DFT results

Nb₃Mo₃NiAl in Pmm2 was studied in PET-OMat-S (machine-learned potential), where its wavenumber of the lowest-lying optical phonon at the Brillouin zone centre (negative if imaginary) equals 97.03 1/cm.
Cd₂Zn₂S₃Se in P3m1 was studied in Stillinger-Weber (force field), where its wavenumber of the lowest-lying optical phonon at the Brillouin zone centre (negative if imaginary) equals 59.96 1/cm.